Simulation summary

With ωB97M-V//ωB97X-D3(BJ), we obtain for the gas-phase dissociation Ti(allyl)Cl3⁻ → TiCl3 + allyl⁻ (remark: not checked against measurements) a dissociation energy at 0 K of 3.79 eV.
With ωB97M-V//ωB97X-D3(BJ), we obtain for the gas-phase dissociation Et2S⁺ → CH3CH2S⁺ (rearranged) + C2H5 (parent molecule: diethyl sulfide) (remark: not checked against measurements) a dissociation energy at 0 K of 1.87 eV.
Calculations on the gas-phase dissociation AlHEt⁺ → AlEt⁺ + H with ωB97M-V//ωB97X-D3(BJ) (remark: not checked against measurements) yield a dissociation energy at 0 K of 2.93 eV.
Calculations on the gas-phase dissociation ZnCl(OPh)⁺ → ZnCl⁺ + OPh with ωB97M-V//ωB97X-D3(BJ) (remark: not checked against measurements) yield a dissociation energy at 0 K of 3.78 eV.
With ωB97M-V//ωB97X-D3(BJ), we obtain for the gas-phase dissociation BMeEt⁺ → BMe + C2H5⁺ (remark: not checked against measurements) a dissociation energy at 0 K of 5.15 eV.
With ωB97M-V//ωB97X-D3(BJ), we obtain for the gas-phase dissociation ZrCl3(OtBu)⁻ → ZrCl3 + OtBu⁻ (remark: not checked against measurements) a dissociation energy at 0 K of 4.37 eV.
Calculations on the gas-phase dissociation TaCl4(NMe2)⁻ → TaCl3(NMe2) + Cl⁻ with ωB97M-V//ωB97X-D3(BJ) (remark: not checked against measurements) yield a dissociation energy at 0 K of 2.26 eV.
Calculations on the gas-phase dissociation GaMe2(CH2Ph)⁺ → GaMe(CH2Ph) + CH3⁺ with ωB97M-V//ωB97X-D3(BJ) (remark: not checked against measurements) yield a dissociation energy at 0 K of 5.53 eV.
With ωB97M-V//ωB97X-D3(BJ), we obtain for the gas-phase dissociation Hf(CF3)Cl3⁺ (rearranged) → HfCl3⁺ + CF3 (remark: not checked against measurements) a dissociation energy at 0 K of 1.19 eV.
With ωB97M-V//ωB97X-D3(BJ), we obtain for the splitting of gaseous AgS⁻ into a neutral silver atom and a singly charged sulfur anion (remark: not checked against measurements) a dissociation energy at 0 K of 2.08 eV.
With ωB97M-V//ωB97X-D3(BJ), we obtain for the gas-phase dissociation SnEtCl3⁻ → SnCl3 + C2H5⁻ (remark: not checked against measurements) a dissociation energy at 0 K of 4.76 eV.
Calculations on the gas-phase fragmentation of BH2(PH3)⁺ to H⁺ and neutral BH(PH3) with ωB97M-V//ωB97X-D3(BJ) (remark: not checked against measurements) yield a dissociation energy at 0 K of 11.04 eV.
With ωB97M-V//ωB97X-D3(BJ), we obtain for H loss from gas-phase H3PO3⁺ to give rearranged HOPHO2⁺ (parent molecule: phosphonic acid) (remark: not checked against measurements) a dissociation energy at 0 K of 1.32 eV.
Calculations on the gas-phase dissociation SiMe(SH)⁺ → SiMe⁺ + SH with ωB97M-V//ωB97X-D3(BJ) (remark: not checked against measurements) yield a dissociation energy at 0 K of 2.41 eV.
With ωB97M-V//ωB97X-D3(BJ), we obtain for the gas-phase dissociation GaMe(dmae)⁺ → Ga(dmae)⁺ + CH3 (dmae: 2-dimethylaminoethoxo) (remark: not checked against measurements) a dissociation energy at 0 K of 3.53 eV.
With ωB97M-V//ωB97X-D3(BJ), we obtain for the gas-phase dissociation Mg(vinyl)Cl⁻ → Mg(vinyl) + Cl⁻ (remark: not checked against measurements) a dissociation energy at 0 K of 1.89 eV.
Calculations on the gas-phase dissociation IrCp(NCMe)⁺ → Ir(NCMe)⁺ + Cp (NCMe: acetonitrile) with ωB97M-V//ωB97X-D3(BJ) (remark: not checked against measurements) yield a dissociation energy at 0 K of 4.59 eV.
Calculations on the gas-phase dissociation BI2⁻ → BI + I⁻ with ωB97M-V//ωB97X-D3(BJ) (remark: not checked against measurements) yield a dissociation energy at 0 K of 1.02 eV.
Calculations on the gas-phase dissociation MoMe⁻ → Mo⁻ + CH3 with ωB97M-V//ωB97X-D3(BJ) (remark: not checked against measurements) yield a dissociation energy at 0 K of 2.04 eV.
Calculations on the gas-phase dissociation Si(O)MeF⁻ → Si(O)Me⁻ + F with ωB97M-V//ωB97X-D3(BJ) (remark: not checked against measurements) yield a dissociation energy at 0 K of 5.20 eV.
Calculations on the gas-phase dissociation OiPr⁺ (rearranged) → MeCHO⁺ + CH3 (parent molecule: isopropoxyl radical) with ωB97M-V//ωB97X-D3(BJ) (remark: not checked against measurements) yield a dissociation energy at 0 K of 4.80 eV.
Calculations on the gas-phase dissociation ZnEt(NiPr2)⁺ → Zn(NiPr2) + C2H5⁺ with ωB97M-V//ωB97X-D3(BJ) (remark: not checked against measurements) yield a dissociation energy at 0 K of 4.03 eV.
Calculations on the gas-phase dissociation SeEtCl⁻ → SeEt + Cl⁻ with ωB97M-V//ωB97X-D3(BJ) (remark: not checked against measurements) yield a dissociation energy at 0 K of 0.54 eV.
Calculations on the gas-phase dissociation CH2FCH=CH2⁺ → C2H3 + CH2F⁺ (parent molecule: 3-fluoropropene) with ωB97M-V//ωB97X-D3(BJ) (remark: not checked against measurements) yield a dissociation energy at 0 K of 3.50 eV.